Computed values

Crystal & Space group & Theory & Result \\
\hline
zinc phosphorus triselenide & R-3 & a calculation of effective masses (r2SCAN on HSE06+D3's structure, without spin-orbit coupling) & hole effective mass in the lightest direction 0.47 m_e; energy separation between the highest and second-highest valence bands at the VBM k-point 0.66 eV; smallest vertical gap to the next band up among states near the conduction band edge 0.75 eV; closest approach in energy of the top valence band to the next lower band around the VBM 0.36 eV; energy separation between the CBM and the opposite-spin conduction band edge 0.00 eV; energy separation between the VBM and the opposite-spin valence band edge 0.00 eV \\
BiCr3S6 & C2/m & DFT (r2SCAN) & formation enthalpy -0.87 eV atom⁻¹ \\
Ti6AuBi & Pm-3 & DFT (r2SCAN) & magnetic moment 0.00 Bohr magnetons per atom \\
boron trisulfide & R-3c & hybrid DFT (HSE06) & theoretical smallest direct band-gap energy E_g,dir 2.32 eV \\